Calculated properties

r2SCAN predicts that SrRu₂Ga₃ [P6/mmm, #191] has a theoretical band-gap energy of 0.00 eV.